Calculated properties

compound  symmetry  case  theory  zero-frequency IPA refractive index n(0) including spin–orbit interaction  static-limit birefringence Δn(0) at the independent-particle level (SOC included)
Pb2Ti3O8  C2/m, monoclinic  gap: HSE06, wavelength: 589, thickness: 500  r²SCAN with spin-orbit coupling, by independent particles and with the shift to HSE06's gap, at long wavelengths  2.32  0.081
ordered InTe0.5Se0.5  R3m, rhombohedral  gap: G0W0, wavelength: 589, thickness: 500  r²SCAN with spin-orbit coupling, by independent particles and with the shift to G0W0's gap, at long wavelengths  2.86  0.196